Computed values

r²SCAN run on NpO3 (No. 167) finished: volume = 16.9 Å³/atom